r2SCAN+rVV10 predicts that Cu1 Ni1 Zn2 (P4/mmm) has a mean atomic volume of 11.8 Å3/atom.
CAM-B3LYP+SOC gives Ge1 Na2 O6 Te1 (R-3) (remark: without LO-TO splitting) a highest-frequency Γ mode without LO–TO splitting of 886 1/cm.
DFT-PBEsol predicts that Cr2 Hf2 N6 Nb1 Ti1 (C2) has a bulk modulus of 268 GPa.
DFT-PBEsol predicts that Bi1 Ge2 Sb1 Se5 (Cm) has a lowest optical phonon frequency at Γ (imaginary shown as negative) of -37.82 1/cm.
DFT (LDA) gives NiPd4Al5 (P4/mmm) (remark: doubtful: it includes the strain energy of another functional's geometry) a ΔEf of -0.85 eV per atom.
DFT-r2SCAN predicts that Al5P3Sb2 (R3m) has a ΔEf of -0.47 eV per atom.
DFT-HSE06 gives Al3N2Sb (P3m1) (remark: doubtful) a density of states N(E) averaged over approximately EF ± 0.4 eV of 0.141 states/eV per atom.
DFT-PBEsol gives Pt3 Ta2 (I4/mmm) a mean atomic volume of 16.2 Å3/atom.